Simulation summary

- the gas-phase dissociative ionization e⁻ + CuCl(PMe3) → CuCl + PMe3⁺ + 2 e⁻: PBE0-D3(BJ)//ωB97X-D3(BJ) (remark: not checked against measurements) thermochemical threshold at 0 K 9.92 eV
- rhombohedral IGZO (space group R3m), Ce_In center: r2SCAN meta-GGA (remark: this charge state isn't settled) closest cerium–oxygen distance, charge state 0 2.32 Å, distance of the Ce atom from the lattice site, charge 0 0.05 Å
- monoclinic (P21/c) ZrO2 with Lu on 12.5% of the cation sites and compensating vacancies on 3.12% of the O sites, stress-free, one quasi-random Zr28Lu4O62 cell: DFT-LDA ⟨ε^S⟩, static relative permittivity 18.4, minimum principal value of the static relative permittivity tensor at fixed strain 15.7, intermediate principal static κ at fixed strain 19.4, highest principal static k value at fixed strain 20.2
- 4H-carborundum, Nb_Si center, quasi-cubic Si site, spin moment 1 μB in charge state 0 and 2 μB in charge state -1: HISS (remark: such values missed their lab check) Eem for electron capture at q = 0 (vertical, if radiative) 0.18 eV, vertical photoionisation energy for electron release from charge state -1 0.95 eV, vertical emission energy for radiative hole capture at charge state -1 2.73 eV, vertical optical transition energy for hole ionization at q = 0 3.50 eV
- third intermediate in the aqueous cleavage of the Si-N bond of Si(NHSiH3)2F-NHSiH3 (a cluster model of silicon nitride) by NH3, 3 further explicit waters, etchant at 1 mol/L, associative path; at this point: adduct: ωB97M-V/SMD//B3LYP-D4 WBI(Si–N_leaving) 0.40, IAO net charge q(Si) of the central atom 1.74 e, net atomic charge of the leaving N from IAO population analysis -0.92 e, Si–O Wiberg index for the newly created bond 0.54
- amorphous silicon oxycarbide with 9% C and no H (modelled as Si42C10O64), one Ne atom: r²SCAN+rVV10 (remark: not checked against measurements; the glass is a bond-switching model) energy of solution at the energetically preferred site (w.r.t. the free gas, negative means bound, median of 5 model cells) -0.16 eV, E_sol + ΔZPE (lowest-energy site, free-gas reference, negative if bound, median of 5 cells) -0.15 eV
- diamond cubic elemental silicon (space group Fd-3m), Tl_Si center, 1×10²⁰ cm⁻³ of defects in the -1 charge state, neglecting phonon-carrier scattering: HSE06 (partly with r²SCAN force constants) + T-matrix and Boltzmann transport (remark: the same calculation in r2SCAN missed its lab check on dopants that give free carriers) κ_lat at 300 K with the defects modeled as pure mass disorder 60.3 W/(m K), lattice thermal conductivity at 300 K with defect scattering from force-constant changes only 128 W/(m K)
- amorphous mixed oxide of indium, gallium and zinc in the atomic proportions 3:1:2, O atom (neighbours Zn at 1.94 Å (which has 4 O), In at 2.08 Å (5 O), In at 2.13 Å (5 O); 2.63 Å from the defect) at an O vacancy holding two H (charge 0; as two H on metals; the missing O was bonded to 4 In; nearest metals In at 1.9 Å, In at 2.2 Å, In at 2.4 Å, In at 2.4 Å and Ga at 3.4 Å): r2SCAN meta-GGA (remark: not checked against measurements; a learned potential made the glass; with the core hole its sign may differ) initial-state O 1s binding energy relative to the average for oxygen in the defect-free film -0.48 eV, initial-state O 1s core-level shift (CLS) from the same atom's binding energy in the pristine structure -0.60 eV
- bare Ru(0001), reaction RuO4 → RuO3* + O* at a full inhibitor layer of acetic acid (bound by AcOH → C2H3O2* + ½ H2; 7.6 per nm²), 1.57 nm² cell: optB88-vdW//r²SCAN+rVV10 (remark: not checked against measurements; the inhibitors move aside, over an unknown barrier) ΔE, separated reactants → adsorbed products 0.52 eV
- the reaction Ru(CH3NC(CH3)NCH2)(Me-amd)(CO)2* → Ru(Me-amd)(CO)2* + CH3NC(CH3)NCH2* on Al-terminated RuAl(100), Me-amd: N,N'-dimethylacetamidinate: harmonic transition-state theory on rev-vdW-DF2 (remark: this method missed its lab check on barriers) 200 °C forward rate constant, log10(k/s⁻¹) 11.9, 300 °C forward rate constant, log10(k/s⁻¹) 12.1, 400 °C forward rate constant, log10(k/s⁻¹) 12.3, common logarithm of the rate constant of the back reaction in s⁻¹ per site, at 300 °C and unit coverages 0.6
- aqueous cleavage of the Si-C bond of Si(OH)3-C≡CH (a cluster model of a low-k film, as made or after a plasma) by water, associative route in pure H₂O, 3 explicit waters in addition to the reactants: ωB97M-V/SMD//B3LYP-D4 (remark: this method missed its lab check) gas-phase electronic term ΔE‡_gas of the Gibbs energy of activation at 25 °C 54.2 kJ mol⁻¹, implicit solvation term in ΔG‡ (25 °C) -9.2 kJ mol⁻¹, zero-point vibrational energy (ZPVE) contribution to the Gibbs energy of activation at 25 °C 9.9 kJ mol⁻¹, thermal contribution to the activation enthalpy (excluding zero-point energy) at 25 °C -4.1 kJ mol⁻¹, −TΔ‡S (25 °C) 51.2 kJ mol⁻¹
- SiO2-capped fcc Ir(110) with a thin, melt-quenched cap, 38 atoms/nm² layer, averaged over 2 samples, 125 Å² surface cell: r²SCAN + Boltzmann transport (remark: this method missed its lab check; a learned potential made the layer) diffuse scattering fraction 1 - p (0 for specular scattering) 0.783, surface-scattering contribution to the resistivity–thickness product per surface, thick-film limit, averaged over current directions 5.47 μΩ cm nm, thickness-normalised excess resistivity Δρ·d for one surface of a thick film, current in the [1-10] direction 4.36 μΩ cm nm, thickness-normalised excess resistivity Δρ·d for one surface of a thick film, current in the [001] direction 6.58 μΩ cm nm